First-principles data

According to MACE-MPA-0 (machine-learned potential), a neutral O vacancy (next to 2 Hf) in Hf3ZrO8 (I-42m) (24-atom cell, from the pure elements) has a defect formation energy of 5.80 eV. According to revPBE, a neutral copper vacancy in Cu2O (Pn-3m) (48-atom cell, O-rich) has a defect formation energy of -0.04 eV. According to DFT (PBEsol), a neutral niobium vacancy in HfTi2NbN4 (Pmm2) (32-atom cell, from the pure elements) (remark: doubtful: it includes the strain energy of another functional's geometry) has a defect formation energy of 1.92 eV. At the DFT-LDA level, a neutral germanium antisite on the silicon site in ordered Sn0.125Ge0.75Si0.125 (P3m1) (32-atom cell, from the pure elements) (remark: doubtful: it includes the strain energy of another functional's geometry) shows a defect formation energy of -0.16 eV. According to DFT (PBEsol), a neutral N vacancy in ScTiN2 (R-3m) (28-atom cell, from the pure elements) has a defect formation energy of 3.54 eV. At the DFT (PBEsol) level, a neutral zinc vacancy (12-fold site) in SrZn13 (Fm-3c) (28-atom cell, Zn-rich) shows a defect formation energy of 0.13 eV. At the PET-OMat-S+D3(BJ) (machine-learned potential) level, a neutral arsenic antisite on the phosphorus site in CuPt-ordered InP0.5As0.5 (28-atom cell, from the pure elements) shows a defect formation energy of 0.02 eV. At the MACE-MPA-0+D3(BJ) (machine-learned potential) level, a neutral sulfur vacancy (site 1 of 5) in ordered SnS1.25Se0.75 (P3m1) (36-atom cell, from the pure elements) shows a defect formation energy of 1.70 eV. At the PET-OMat-S (machine-learned potential) level, a neutral In vacancy in InAlAsP (Pmm2) (32-atom cell, from the pure elements) shows a defect formation energy of 3.48 eV. At the MACE-MPA-0 (machine-learned potential) level, a neutral V vacancy (site 2 of 2) in VN (P63/mmc) (32-atom cell, N-rich) shows a defect formation energy of 0.55 eV. At the DFT (PBE) level, a neutral O vacancy (next to 2 Ta) in K3Ta2NbO9 (P-3m1) (30-atom cell, from the pure elements) shows a defect formation energy of 5.51 eV. At the TPSS level, a neutral tin vacancy in ScLiSn (F-43m) (24-atom cell, from the pure elements) (remark: doubtful: it includes the strain energy of another functional's geometry) shows a defect formation energy of 3.49 eV. At the DFT-LDA level, a neutral tungsten antisite on the molybdenum site in ordered W0.5Mo0.5Se2 (P-6m2) (24-atom cell, from the pure elements) (remark: doubtful: it includes the strain energy of another functional's geometry) shows a defect formation energy of 0.37 eV. At the r2SCAN meta-GGA level, a neutral gallium vacancy (site 1 of 6) in Ga3As2Sb (Cm) (36-atom cell, from the pure elements) (remark: doubtful) shows a defect formation energy of 3.15 eV. According to DFT (PBE), a neutral Ge-on-C antisite in Ge3C (P63mc) (32-atom cell, C-rich) (remark: doubtful: it includes the strain energy of another functional's geometry) has a defect formation energy of -1.79 eV. At the SCAN level, a neutral S vacancy in Ni3S4 (Fd-3m) (28-atom cell, S-rich) (remark: doubtful: it includes the strain energy of another functional's geometry) shows a defect formation energy of 1.54 eV. At the PET-MAD-S 1.6 (machine-learned potential) level, a neutral Mo vacancy (site 1 of 2) in β′-MoO3 (P21/c) (32-atom cell, Mo-rich) shows a defect formation energy of 11.28 eV. According to MACE-MPA-0 (machine-learned potential), a neutral nickel vacancy in L12 MnNi3 (32-atom cell, Ni-rich) has a defect formation energy of 1.70 eV. According to PET-OMat-S (machine-learned potential), a neutral molybdenum antisite on the tellurium site in W3MoSe6Te2 (P-6m2) (36-atom cell, from the pure elements) (remark: doubtful: it includes the strain energy of another functional's geometry) has a defect formation energy of 3.32 eV. At the SevenNet-l3i5 (machine-learned potential) level, a neutral Hf vacancy in Hf2ZrTiO8 (P-42m) (24-atom cell, from the pure elements) shows a defect formation energy of 16.21 eV. According to r2SCAN meta-GGA, a neutral C vacancy (site 1 of 5) in Al4HfZrC5 (R3m) (33-atom cell, from the pure elements) has a defect formation energy of 1.38 eV. According to optB88-vdW, a neutral O vacancy in Li2O (Fm-3m) (48-atom cell, Li-rich) has a defect formation energy of 1.09 eV. According to PET-OMat-S (machine-learned potential), a neutral iron vacancy in marcasite FeTe2 (Pnnm) (24-atom cell, Fe-rich) has a defect formation energy of 0.99 eV. According to PBE+D3(BJ), a neutral selenium antisite on the sulfur site in TiSSe (P-3m1) (24-atom cell, from the pure elements) has a defect formation energy of 0.44 eV.